First-principles data

indium gallium oxide (amorphous, 1 In per 2 Ga), O atom (bonded to 2 In and 1 Ga at 1.82 to 2.15 Å), defect-free, quenched sample 6
functional: r2SCAN meta-GGA
remark: such values missed their lab check; a learned potential made the glass
¹⁷O C_Q: 5.21 MHz
quadrupolar asymmetry parameter η$_Q$: 0.04

TaAl$_3$ (I4/mmm), D022 structure, in uniaxial strain normal to (001), lateral lattice held
functional: r2SCAN meta-GGA
tensile Cauchy stress σ at a strain of 1.2%: 3.53 GPa
tensile Cauchy stress σ at a strain of 3%: 8.38 GPa
tensile Cauchy stress σ at a strain of 6%: 15.4 GPa
tensile Cauchy stress σ at a strain of 9%: 21.1 GPa
tensile Cauchy stress σ at a strain of 12%: 25.5 GPa
tensile Cauchy stress σ at a strain of 15%: 28.8 GPa

TiSi$_2$(001) (Strukturbericht C54, clean surface), reacted SiMe2Cl2 (split into C2H6ClSi (on Si and Ti) and Cl (on Ti)), coverage 0.64 per nm²
functional: r²SCAN on r²SCAN+rVV10 geometries
remark: the thin slab distorts; the surface is metastable, as it has a lower form; other products may be lower
post-adsorption work function φ: 3.84 eV

bare ZrN(100), ordered monolayer of the carboxylic acid C19H38O2 (R-COOH → RCOO* + ½ H2, R = octadecyl), 4.77 molecules per nm², 1 per cell
functional: r²SCAN+rVV10 on rev-vdW-DF2 geometries
remark: not checked against measurements
ΔE$_{rxn}$ per molecule (vs uncoated surface + gas, negative if favourable): -4.56 eV
work function of the unfunctionalized surface: 2.29 eV

hydroxylated wurtzite ZnO(0001) with a bridging OH density of 5.6 × 10¹⁴ cm⁻², surface Zn atom (bonded to 4 O, and to F of the adsorbate; 1.1 Å below the adsorbate-free surface's top heavy atom) beside intact adsorbed ClF3, coverage 0.92 per nm²
functional: r²SCAN ΔSCF on r²SCAN+rVV10 geometries
remark: its lab check passed, but had no case like this; the slab has an unscreened polarization field; partly dissociated, with a bond stretched by over 18%; the slab's own field lowers the top's lines by roughly 0.2 eV against the substrate's; at best metastable, as a reacted form is lower; a bond of the surface opens
Zn 2p3/2 binding energy shift relative to the substrate peak: 0.26 eV
initial-state term of ΔE$_B$(Zn 2p3/2) relative to the substrate line: -0.14 eV

F adsorbed on clean GaAs(110), coverage 4.4 nm⁻², 1.35 nm² cell
functional: RPBE//r²SCAN+rVV10
remark: a rebuilt layer, which a real surface needn't reach; r2SCAN+rVV10 missed its lab check on level shifts
E$_{vac}$(modified) − E$_{vac}$(unmodified), each relative to the potential deep in the slab: 0.89 eV

AuAl2 (Fm-3m), Ar trapped at a vacancy of Au, Ar next to 8 Al
functional: r²SCAN+rVV10 on rescaled r²SCAN geometries
remark: not checked against measurements
interstitial Ar–vacancy binding energy without zero-point correction (positive = attractive): 2.42 eV
vacancy trap binding energy for the argon interstitial (attraction positive, r2SCAN ZPVE included): 2.43 eV

β-Si$_3$N$_4$(0001) with surface densities of 6.0 nm⁻² for NH$_2$ and 6.0 nm⁻² for NH, band of the antisymmetric N-H stretch of weakly hydrogen-bonded NH2 bonded to Si (one mode per cell) at the reacting site after the step N-H* + Si(nPr)(OMe)3 → N-Si(nPr)(OMe)2* + MeOH, 1.5 nm² cell
functional: rev-vdW-DF2
remark: not checked against measurements; the product may have lower forms
per-cell infrared absorption intensity for light polarized normal to the surface: 6.5 km/mol

the reaction AlH(CH3)2* → AlH(CH3)* + CH3* on Al/Ir-terminated IrAl(110) precovered with 3.9 Al per nm², 1.02 nm² cell
functional: r²SCAN+rVV10//rev-vdW-DF2
remark: the same calculation in rev-vdW-DF2 missed its lab check on clean surfaces' barriers; the saddle is mainly another motion than the bond's breaking
transition-state level on the energy profile, with the gas-phase reactant as zero: -1.48 eV

substitutional Bi on the Ti site in amorphous Ru$_{50}$Ti$_{50}$, mean over sites
functional: r2SCAN meta-GGA
remark: a learned potential made the glass
Q$_B$(Bi): -0.19 e
Bader atomic volume of Bi: 20.8 Å3
Bi magnetic moment: 0 Bohr magnetons
nearest-neighbor distance of Bi: 2.68 angstrom

the reaction Mo(CH2CHCH2)Cp(CO)2* → Mo(cyclo[CCHCHCHCH])(CH2CHCH2)(CO)2* + H* on Mo(110) precovered with 4.6 NH per nm², 1.75 nm² cell
functional: harmonic transition-state theory on r²SCAN+rVV10//rev-vdW-DF2
remark: the same calculation in rev-vdW-DF2 missed its lab check on clean surfaces' barriers; the barrier may be too high, as the path starts above the reactants' lowest state; may be too fast, as any rise to the separated fragments isn't counted
200 °C forward rate constant, log10(k/s⁻¹): -2.8
300 °C forward rate constant, log10(k/s⁻¹): 0.0
400 °C forward rate constant, log10(k/s⁻¹): 1.9
log10(reaction probability per collision from the gas) at 300 °C, site blocking by the layer ignored: 0.0

NbP (I4$_1$md), isolated 0.66 nm thick (112) slab, 6 atomic layers, unlike faces with the top one Nb-terminated, with 3.4 O atoms/nm² adsorbed in an ordered layer on the top face, 300 K, current along [1-10]
functional: r2SCAN meta-GGA
remark: not checked against measurements; for the clean film: magnetic here, unlike the bulk, perhaps spuriously; for the clean film: functionals differ widely on its moments
ballistic conductance relative to the clean film along the same crystal direction: 1.58